DFT results

According to r2SCAN+rVV10, R-3m MgCN2(01-12) on P42/mnm FeF2(110) has a work of separation of 0.86 J/m^2, a shortest nearest-neighbour distance across the interface of 1.91 Å and an interfacial dipole energy of -1.02 eV.

According to HSE06 with spin–orbit coupling, the interface of AlSb with InAsSb (18.75% Sb), strained to InAs (001) has a barrier height for electrons going from AlSb to InAs0.8125Sb0.1875 of -1.302 eV, a barrier height for holes going from AlSb to InAs0.8125Sb0.1875 of -0.006 eV, a calculated band gap of AlSb of 1.419 eV and a calculated band gap of InAs0.8125Sb0.1875 of 0.112 eV.

At the r2SCAN+rVV10 level, the SrSn(010)/Ba3Nb2O8(0001) interface shows a shortest nearest-neighbour distance across the interface of 2.51 Å.

At the r2SCAN+rVV10 level, the NbTe4(100)/WSi2(001) interface shows a work of separation of 0.93 J/m^2, a shortest nearest-neighbour distance across the interface of 2.55 Å and a ΔΦ (NbTe4 relative to WSi2) of 0.06 eV.

At the r2SCAN+rVV10 level, Pm-3m LaPd3(110) on Cmcm TiSi2(010) shows a work of separation of 3.51 J/m^2, a shortest nearest-neighbour distance across the interface of 2.32 Å and a ΔΦ (LaPd3 relative to TiSi2) of -1.08 eV.

According to r2SCAN+rVV10 with HSE06 band edges, P-4m2 AlInP2(100) [zincblende (110)] on Pnma SrV2O6(001) has a barrier height for holes going from AlInP2 to SrV2O6 of 2.82 eV and a barrier height for electrons going from SrV2O6 to AlInP2 of 0.80 eV.

At the r2SCAN+rVV10 level, Imm2 Cu2GeTe3(010) on F-43m CdS(110) (remark: this method failed a lab check: work of separation) shows a work of separation of 1.01 J/m^2.

At the r2SCAN+rVV10 level, the MnPt(101)/rhombohedral MoS2(0001) interface shows a shortest nearest-neighbour distance across the interface of 2.43 Å and an interfacial dipole energy of 0.09 eV.

At the r²SCAN level, W2B on 3C-SiC(001) shows an areal energy density of the interface of 2.71 J/m^2.

At the HSE06 with spin–orbit coupling level, the interface of InP with In0.8125Al0.1875As0.5P0.5, strained to InP (001) shows a barrier height for electrons going from InP to In0.8125Al0.1875As0.5P0.5 of 0.024 eV, a barrier height for holes going from InP to In0.8125Al0.1875As0.5P0.5 of -0.163 eV, a calculated band gap of InP of 1.384 eV and a calculated band gap of In0.8125Al0.1875As0.5P0.5 of 1.245 eV.

At the r²SCAN level, the interface between Rh3Se8 and GaN(000-1) shows an areal energy density of the interface of 1.52 J/m^2.

According to r2SCAN+rVV10 with HSE06 band edges, a TiC(100) contact on LiBr(100) (remark: this method failed a lab check: a barrier's change between two metals on one substrate) has a ΦBn of 3.64 eV and a ΦBp of 2.49 eV.

According to r2SCAN+rVV10 with HSE06 band edges, CaCl2(010) with a RuP2(101) overlayer has a barrier height for holes going from RuP2 to CaCl2 of 2.76 eV and a barrier height for electrons going from CaCl2 to RuP2 of -3.24 eV.

According to r2SCAN+rVV10 with HSE06 band edges, ScAuSn(100) with an Ag2SiS3(001) overlayer has a barrier height for holes going from Ag2SiS3 to ScAuSn of -2.21 eV and a barrier height for electrons going from ScAuSn to Ag2SiS3 of 0.14 eV.

According to r2SCAN+rVV10 with HSE06 band edges, GaSb(110) with a BAs(110) overlayer has a barrier height for holes going from BAs to GaSb of -0.33 eV and a barrier height for electrons going from GaSb to BAs of 0.81 eV.

At the r2SCAN with HSE06 band edges level, AgPt on an amorphous Al2O3 substrate (remark: a learned potential made the glass; doubtful) shows a ΦBp of 4.009 eV.

According to r2SCAN+rVV10, the CuAl2(211)/SrIn2O4(100) interface has a shortest nearest-neighbour distance across the interface of 1.77 Å and an interfacial dipole energy of 0.30 eV.

According to dielectric-dependent PBE0, amorphous Ba0.8Ga0.2O0.94N0.1 on 4H-SiC (remark: a learned potential made the glass) has a calculated electronic band gap of the insulating layer of 2.946 eV.

At the r2SCAN+rVV10 with HSE06 band edges level, a MgAg(100) contact on La2SiO5(100) (remark: this method failed a lab check: a barrier's change between two metals on one substrate) shows a ΦBn of 1.43 eV and a ΦBp of 4.81 eV.

According to r2SCAN+rVV10, Al(111) on HfSiO4(100) (zircon structure) (remark: this method failed its lab check) has a work of separation of 0.85 J/m^2, a metal–substrate work of adhesion Wa (not exceeding 2σ_metal) of 0.85 J/m^2 and a Young's contact angle of 100 deg.

At the r2SCAN+rVV10 level, the interface between Nb(110) and Pb-ended PbTiO3(100) (remark: this method failed its lab check) shows a work of separation of 1.42 J/m^2, a metal–substrate work of adhesion Wa (not exceeding 2σ_metal) of 1.42 J/m^2 and a Young's contact angle of 115 deg.

At the r2SCAN+rVV10 with HSE06 band edges level, R-3m Ti5Al2C3(0001) on Fm-3m SrS(100) (remark: this method failed a lab check: a barrier's change between two metals on one substrate) shows a ΦBn of 0.05 eV and a ΦBp of 3.37 eV.

According to a dielectric-dependent hybrid with spin–orbit coupling, the interface of β-Al0.75In0.5Ga0.75O3 with β-Al0.25In0.5Ga1.25O3, strained to β-Al0.75In0.5Ga0.75O3 (001) (remark: this method failed a lab check: barrier for holes) has a barrier height for holes going from β-Al0.75In0.5Ga0.75O3 to β-Al0.25In0.5Ga1.25O3 of -0.118 eV.

According to r2SCAN+rVV10 with dielectric-dependent hybrid r2SCAN band edges, InAs(110) with a ZnTe(110) overlayer has a barrier height for holes going from ZnTe to InAs of -0.25 eV.

According to r²SCAN, amorphous SiO2/largely crystalline HfO2 with a mixed oxide layer of 75% Ge and 25% Zr (remark: a learned potential made the glass) has a threshold-voltage change (ΔVTH) of -0.076 V, an increase in stack thickness of 2.740 Å and an energy per cation relative to the crystalline oxide of 0.400 eV.

According to r2SCAN+rVV10 with HSE06 band edges, I41/amd YSi2(001) on R-3m NaErS2(10-14) (remark: this method failed a lab check: a barrier's change between two metals on one substrate; 4f levels left out) has a ΦBn of 0.85 eV and a ΦBp of 2.29 eV.

According to HSE06 with spin–orbit coupling, In0.875Ga0.125As/GaAs0.3125Sb0.6875 on InP(001) has a barrier height for electrons going from In0.875Ga0.125As to GaAs0.3125Sb0.6875 of 0.734 eV, a barrier height for holes going from In0.875Ga0.125As to GaAs0.3125Sb0.6875 of -0.452 eV, a calculated band gap of In0.875Ga0.125As of 0.369 eV and a calculated band gap of GaAs0.3125Sb0.6875 of 0.652 eV.

At the a dielectric-dependent hybrid with spin–orbit coupling level, the interface of Sr0.5Pb0.5SnO3 with SrHfO3, strained to LaAl0.5Y0.5O3 (001) (remark: this method failed a lab check: barrier for electrons) shows a barrier height for electrons going from Sr0.5Pb0.5SnO3 to SrHfO3 of 2.049 eV.

According to r2SCAN with HSE06 band edges, the interface between Sc5Sn3 and AlGaN2(000-1) (remark: this method failed its lab check) has a ΦBn of 1.24 eV and a ΦBp of 2.94 eV.

At the r2SCAN with HSE06 band edges level, the interface between ErZn12 and Ge(110) (remark: this method failed its lab check; 4f levels left out) shows a ΦBn of 0.49 eV and a ΦBp of 0.16 eV.

At the r2SCAN+rVV10 level, the ZnSe(110)/OsAl2(001) interface shows a work of separation of 1.21 J/m^2, a shortest nearest-neighbour distance across the interface of 2.44 Å and an interfacial dipole energy of 1.55 eV.

According to r2SCAN+rVV10, the TaSi2(0001)/NbIr3(111) interface has a work of separation of 5.36 J/m^2, a shortest nearest-neighbour distance across the interface of 2.47 Å and a ΔΦ (TaSi2 relative to NbIr3) of -1.10 eV.